We ran RPBE on rescaled r2SCAN geometries on an unsupported (101) film with a thickness of 1.22 nm, made of Al3Zr (I4/mmm, tetragonal) (D0_23, 25 layers, both faces aluminum-terminated, cutting plane 0.49 Å above the next aluminum layer) and found that its density of states at the Fermi level is 0.666 states/(eV atom).

We ran HSE06-D3(BJ)//r2SCAN+rVV10 on the etch step (*N)3Si(NH2) + HCl(g) → (*N)3SiCl + NH3(g) (HCl replacing NH2) on a-Si3N4 (NH2 areal density = 4.3 nm⁻², NH areal density = 4.3 nm⁻²) (at the silicon atom originally bound to nitrogen at 1.73, 1.73, 1.79 and 1.79 Å, with the 1.73 Å bond being cleaved, 1.16 nm² slab model) (remark: not checked against measurements; its edge-sharing tetrahedra may be unusually reactive; one patch of a glass that a learned potential made; one site of one small amorphous model; the surface is metastable, as it has a lower form) and found that its reaction energy (from the separated reactants to the separated products) is -0.51 eV, its reaction energy (from the separated reactants to the adsorbed products, before desorption) is -1.04 eV and its desorption energy of the gaseous product is 0.52 eV.

We ran DD-PBE0 on HSE06 geometries on Se on N's site in wurtzite AlN (P63mc) (charge 0, spin 1/2, about Cs symmetry, nucleus: Se with 4 Al at 2.28 to 2.36 Å, part of the defect, 2.36 Å from the atom with the most spin) (remark: the isotropic part lacks core polarization) and found that its isotropic ⁷⁷Se hyperfine coupling a is -3.78 MHz and its axial ⁷⁷Se hyperfine coupling b (A∥ = a + 2b) is 0.31 MHz.

When the reaction Ru(acac)* + H* → Ru* + Hacac* on Al/Ru-terminated RuAl(110) (Hacac: acetylacetone (enol), acac: acetylacetonate) is calculated with r2SCAN+rVV10//rev-vdW-DF2 (remark: the same calculation in rev-vdW-DF2 missed its lab check; the saddle is only one stage's, and another may be higher; a much lower path may exist; DFT didn't follow the whole path; the slab's lower magnetic state isn't used), the activation barrier from the separately adsorbed reactants is 2.14 eV.

When the reaction O-AlEt2* + H2O2 → O-AlEt(OEt)* + H2O (oxidant's insertion; following O-H* + AlEt3 → O-AlEt2* + C2H6; the grafted Al is bonded to one O and one OH of the surface) on hydroxylated α-Al2O3(0001) with 15.3 bridging OH/nm² (surface supercell of 1.37 nm²) is calculated with rev-vdW-DF2//r2SCAN+rVV10 (remark: not checked against measurements), the activation barrier (from the adsorbed state) is 0.32 eV, the transition-state energy (relative to the separated reactants) is -0.50 eV, the reverse barrier (from the adsorbed products) is 4.28 eV and the overall barrier (largest rise from any state to a later one, desorption included) is 0.46 eV.

We ran r2SCAN on HSE06 geometries on the Al(Hf)–Y(Hf) complex in o-HfO2 (Pca21, orthorhombic) (charge -1, spin 1/2, about C1 symmetry, nucleus: Al with 6 O at 1.90 to 2.04 Å, part of the defect, 1.9 Å from the atom with the most spin) (remark: this charge is never the stable one; the electron may be partly the host's own) and found that its quadrupole coupling eQVzz/h of ²⁷Al is -4.57 MHz and its net spin on the atom (in its Voronoi cell) is -0.010 electrons.

We ran dielectric-dependent r2SCAN hybrid on r2SCAN geometries on manganese replacing germanium at the Shockley partial of 90° character in Ge (Fd-3m, cubic) (Burgers vector 1/6⟨112⟩, line along ⟨110⟩, glide plane (111), core structure: glide set, with the double-period reconstruction, one defect per 16.1 Å of line) (remark: the same calculation in r2SCAN missed its lab check in Si; an electronic state is unsure) and found that its binding energy to the dislocation (positive if they attract, Fermi level at mid-gap, charge -1 at the core and -2 in the bulk) is 1.07 eV.

We ran DFT-r2SCAN on an In atom (bonded to 6 O; 3.30 Å from the defect) at interstitial H (charge -1; as H on metal; nearest metals Zn at 1.8 Å, In at 1.9 Å, In at 2.9 Å, In at 3.3 Å and In at 3.4 Å) in non-crystalline In–Ga–Zn oxide with [In]:[Ga]:[Zn] = 10:1:1 (remark: not checked against measurements; a learned potential made the glass; the structure isn't a minimum in HSE06; usually not the lowest form at this charge; without the cell's charged background, about 0.2 eV higher per unit of positive charge; with the core hole its sign may differ) and found that its initial-state In 1s binding-energy shift (relative to its element's mean in the defect-free film) is 0.05 eV and its initial-state In 1s binding-energy shift (relative to the same atom without the defect) is 0.03 eV.

When the band of the bend of OH bonded to Si (mixed with the Si-O stretch of OH bonded to Si; the higher in wavenumber of 2 such; one mode per cell) at the reacting site after the step Hf-O-H* + SiCl4 → Hf-O-SiCl3* + HCl (earlier: HfCl4 binds at O-H and loses Cl as HCl, then H2O replaces the grafted group's Cl with OH, releasing HCl (three times)) on (101)-oriented alpha-cristobalite SiO2 with 4.9 Q3 Si-OH surface sites per nm² (simulation cell of 1.6 nm²) is calculated with DFT-PBEsol (remark: not checked against measurements; another conformer than in r2SCAN+rVV10; a dipole slope is far from the other methods'; the product may have lower forms), the infrared intensity (per cell, field normal to the surface) is 0.3 km/mol.

We ran HSE06 on r2SCAN geometries on an O atom (bonded to 3 Ga; 3.78 Å from the defect) at an O vacancy (charge 0; the missing O was bonded to 3 Ga; nearest metals Ga at 1.6 Å, Ga at 1.7 Å, Ga at 2.3 Å, Ga at 3.2 Å and Ga at 3.3 Å) in amorphous ternary oxide containing gallium and zinc in a mole ratio of 5 to 1 (remark: such values missed their lab check; a learned potential made the glass; includes a lasting rearrangement of the glass) and found that its quadrupole coupling C_Q of ¹⁷O is 6.26 MHz.

When an O atom (bonded to 3 In; 3.42 Å from the defect) at an O vacancy holding two H (charge 0; as two H on metals; the missing O was bonded to 3 In; nearest metals In at 1.8 Å, In at 2.2 Å, In at 2.3 Å, In at 3.1 Å and In at 3.3 Å) in amorphous ternary oxide containing indium and zinc in a mole ratio of 5 to 1 is calculated with DFT-r2SCAN (remark: not checked against measurements; a learned potential made the glass; includes a lasting rearrangement of the glass; with the core hole its sign may differ), the initial-state O 1s binding-energy shift (relative to its element's mean in the defect-free film) is -0.47 eV and the initial-state O 1s binding-energy shift (relative to the same atom without the defect) is -0.03 eV.

We ran DFT-r2SCAN on interstitial H in amorphous Sn-Zn oxide (Sn:Zn = 1:1) (155-atom sample no. 5) (remark: a learned potential made the glass; the activation energy is too high, to judge by measurements on In-Ga-Zn oxides) and found that its long-range migration barrier from the deepest site (charge +1) is 1.15 eV.

When the Si(As)–Si(As) complex in zinc-blende GaAs (charge -1, spin 1/2, about C2v symmetry, nucleus: Ga with 2 Si at 2.43 to 2.44 Å and 2 As at 2.46 Å, 2.43 Å from the atom with the most spin) is calculated with r2SCAN on HSE06 geometries (remark: probably depends on the cell's size; the isotropic part lacks core polarization; in a test radical the isotropic part was over 25% off the all-electron value), the isotropic ⁶⁹Ga hyperfine coupling a is -80.0 MHz and the axial ⁶⁹Ga hyperfine coupling b (A∥ = a + 2b) is 29.9 MHz.

When GeTe (R3m) (polar rhombohedral structure, in biaxial tension in (10-10), equal strains in the plane, free along its normal) is calculated with DFT-PBEsol (remark: past the first instability in r2SCAN), the mean in-plane true stress (at 6% biaxial strain) is 3.49 GPa, the mean in-plane true stress (at 8% biaxial strain) is 4.07 GPa, the mean in-plane true stress (at 10% biaxial strain) is 4.43 GPa, the mean in-plane true stress (at 12% biaxial strain) is 4.62 GPa, the mean in-plane true stress (at 14% biaxial strain) is 4.76 GPa and the mean in-plane true stress (at 16% biaxial strain) is 4.83 GPa.

When a C atom (bonded to 2 O and C) of intact adsorbed acetic acid on bare anatase TiO2(101) (coverage 0.86 per nm²) is calculated with r2SCAN ΔSCF on r2SCAN+rVV10 geometries (remark: not checked against measurements; less sure, as electrons probably drifted into a level that the hole pulls down), the core-level C 1s binding-energy shift (relative to C bonded to 2 O and C in gaseous AcOH) is -0.36 eV and the final-state (screening) part of the C 1s shift (relative to C bonded to 2 O and C in gaseous AcOH) is -1.82 eV.

We ran DFT-PBEsol on the monoclinic polymorph of ZrO2 (space group P21/c) (polar-phase (011) in-plane lattice, ε∥ = -3%, this phase in its lowest-energy epitaxial orientation) (remark: not checked against measurements) and found that its energy relative to the polar Pca21 film is -94.4 meV per formula unit.

We ran r2SCAN with semicore states on a Zn atom (bonded to 4 O at 1.91 to 2.27 Å) in non-crystalline In–Ga–Zn oxide with [In]:[Ga]:[Zn] = 1:1:2 (quenched, defect-free, sample ID 7) (remark: such values missed their lab check; a learned potential made the glass) and found that its quadrupole coupling C_Q of ⁶⁷Zn is -29.3 MHz.

We ran DFT-r2SCAN on a Zn atom (bonded to 4 O; 3.40 Å from the defect) at an O vacancy with one H 2.4 Å away (charge -1; as H on metal; the missing O was bonded to 2 In, 1 Ga and 1 Zn; the metals nearest to the vacant site are In at 1.7 Å, Ga at 1.9 Å, Zn at 2.3 Å, In at 2.6 Å and Zn at 3.4 Å) in non-crystalline In–Ga–Zn oxide with [In]:[Ga]:[Zn] = 1:3:6 (remark: not checked against measurements; a learned potential made the glass; it may ionize in a larger cell; metals trap two of the electrons, and in HSE06 such forms are almost never as stable as charge +1; without the cell's charged background, about 0.2 eV higher per unit of positive charge; with the core hole its sign may differ) and found that its initial-state Zn 1s binding-energy shift (relative to its element's mean in the defect-free film) is -0.03 eV and its initial-state Zn 1s binding-energy shift (relative to the same atom without the defect) is 0.03 eV.

We ran binary-encounter-Bethe (BEB) theory on G0W0 levels//ωB97X-D3(BJ) on gaseous Si(OMe)4 (name: tetramethoxysilane) (remark: not checked against measurements) and found that its total electron-impact ionization cross section at 12 eV is 0.291 Å², its total electron-impact ionization cross section at 15 eV is 1.91 Å², its total electron-impact ionization cross section at 20 eV is 6.21 Å², its total electron-impact ionization cross section at 30 eV is 13.1 Å², its total electron-impact ionization cross section at 50 eV is 19.5 Å² and its total electron-impact ionization cross section at 70 eV is 21.3 Å².

When HCHO adsorbed on Ru(0001) in the presence of 1.3 preadsorbed ethylbenzene molecules per nm² (1.59 nm² cell, PhEt: ethylbenzene) is calculated with rev-vdW-DF2, the shortest bond from adsorbate C to surface Ru is 2.27 Å, the shortest bond from adsorbate O to surface Ru is 2.06 Å, the C-H bond length within the adsorbate is 1.15 Å and the C-O bond length within the adsorbate is 1.34 Å.

We ran ωB97X-D3(BJ) on the transition state for conversion of GeH(NH2)3 and NH3 into Ge(NH2)4 and H2 by homogeneous vapor-phase protonolysis (S = 0 pathway) and found that its Ge-H distance (breaking bond) is 2.09 Å, its Ge-H Mayer bond order (breaking bond) is 0.41, its H-N distance (breaking bond) is 1.19 Å, its H-N Mayer bond order (breaking bond) is 0.52, its Ge-N distance (forming bond) is 1.98 Å and its Ge-N Mayer bond order (forming bond) is 0.67.

We ran DFT-r2SCAN on brittle cleavage parallel to the (10-10) crystallographic plane of Mg (P63/mmc, hexagonal) (cut across the 1.83 Å interlayer gap) and found that its rigid separation energy (at a rigid opening of 0.15 Å) is 0.029 J/m², its rigid separation energy (at a rigid opening of 0.3 Å) is 0.103 J/m², its rigid separation energy (at a rigid opening of 0.45 Å) is 0.206 J/m², its rigid separation energy (at a rigid opening of 0.6 Å) is 0.323 J/m², its rigid separation energy (at a rigid opening of 0.7 Å) is 0.405 J/m² and its rigid separation energy (at a rigid opening of 0.8 Å) is 0.487 J/m².

When the F(O)–V(In) complex in bixbyite In2O3 (Ia-3, cubic) (In site with 6 O ligands, mean bond length 2.19 Å, net spin moment 1 μB when the charge is +1 and 0 μB when it is 0) is calculated with DD-r2SCAN + one-dimensional multiphonon theory with HSE06 coupling (remark: one charge is never the lowest (negative U); other routes probably dominate; such values missed their lab check badly, and real capture can be far faster), the direct multiphonon capture cross-section at 300 K (electron capture at charge +1) is 3.3e-17 cm².

We ran RPBE on r2SCAN+rVV10 geometries on a polar o-phase (Pca21) Hf0.5Zr0.5O2 (001) layer between two grounded Si-terminated CoSi2 (001) contacts (8 cation planes thick, ordered alloy, fluorite-type CoSi2 strained to fit the film, abrupt single-domain model, polarization counted from cubic fluorite, with 1 O added for each outermost cation at its top interface, at the bottom electrode) (remark: the same calculation in r2SCAN+rVV10 missed its lab check; the electrode is strained by up to 5.1%; an electrode reconstructed; includes any change in the interface's bonding) and found that its change in the electron barrier on polarization switching (pointing away from the electrode minus toward it) is -0.03 eV.

When N(O) in hexagonal La2O3 (overall spin moment 0 μB when the defect charge is +7, 1 μB when it is +6, metastable arrangement when it is +7) is calculated with HISS (remark: it has rearranged away from the named sites; a lower electronic state was found; one charge is never the lowest (negative U); an unsure charge correction; such values missed their lab check), the vertical emission energy if radiative (electron capture at charge +7) is 3.78 eV.

We ran DFT-HSE06 on the Mg(B)–N(B) complex in hexagonal BN (at the measured lattice, charge 0, spin 1/2, about C1 symmetry, nucleus: N with 1 N at 1.41 Å and 2 B at 1.46 to 1.54 Å, 1.41 Å from the atom with the most spin) and found that its principal ¹⁴N hyperfine value (smallest in size) is -4.28 MHz, its principal ¹⁴N hyperfine value (middle in size) is -4.76 MHz, its principal ¹⁴N hyperfine value (largest in size) is 7.91 MHz and its core-polarization part of the isotropic ¹⁴N hyperfine coupling is -3.04 MHz.

When a pair of nitrogen interstitials in Mo (Im-3m, cubic) (supercell with 108 lattice sites) is calculated with RPBE on rescaled r2SCAN geometries (remark: not checked against measurements; the interaction reaches far, so further shells and periodic images may matter; only an order of magnitude, with no vibrational entropy), the log10 of the equilibrium pairing constant (the pairs' concentration over the product of the lone atoms', all per host atom, in dilute solution at 100 °C) is 4.5 and the log10 of the equilibrium pairing constant (the pairs' concentration over the product of the lone atoms', all per host atom, in dilute solution at 400 °C) is 2.8.

We ran optB88-vdW on rev-vdW-DF2 geometries on an ordered monolayer of the phosphonic acid C6H2F5O3P (R-PO(OH)2 → RPO3H* + ½ H2, R = pentafluorophenyl) on bare (111)-oriented rhodium surface (Γ = 3.22 molecules nm⁻², 2/cell) (remark: this kind of calculation missed its lab check; such changes were mostly too negative; noisy by about 0.05 eV) and found that its change in work function on coating is -0.40 eV.

When the pre-reaction complex in the gas-phase reaction of HfI4 with Si(OH)(CH3)(OSiH3)2 to give Hf(OSi(CH3)(OSiH3)2)I3 and HI (singlet; second reactant: a molecular model of a silanol beside a methyl; surface modeled: a low-k organosilicate) is calculated with PW6B95-D3(BJ)//ωB97X-D3(BJ) (remark: not checked against measurements), the enthalpy at 298 K relative to the separated reactants is -96.0 kJ/mol.

We ran DFT-r2SCAN on lateral Mg transport along the coincidence interface of the (111) face of Rh with the Si-terminated (111) face of 3C-SiC (4:3 coincidence cell, rotation angle 30°, SiC strained by 0.7% and 0.7%) (remark: this method missed its lab check; an idealized interface) and found that its energy of the substitutional Mg above the most stable state of Mg there is 0.00 eV and its energy of the pair of substitutional Mg and a vacancy on Rh sites above the most stable state of Mg there is 1.37 eV.

We ran DD-PBE0 on HSE06 geometries on K on Ga's site in β-Ga2O3 (C2/m) (charge +2, spin 2, on the Ga site with 4 O at a mean 1.84 Å, about C1 symmetry) (remark: a lower, rearranged state exists; the ground state is unsure) and found that its net spin on all the Ga atoms is -0.08 electrons, its net spin on all the K atoms is 0.08 electrons and its net spin on all the O atoms is 4.00 electrons.

When Mg on W sites at the (211) twin boundary in C11b WSi2 (solute concentration at the boundary of 1 atom/0.85 nm²) is calculated with DFT-r2SCAN (remark: not checked against measurements), the segregation energy from a substitutional site in bulk WSi2 (negative if bound) (most stable site) is -1.13 eV.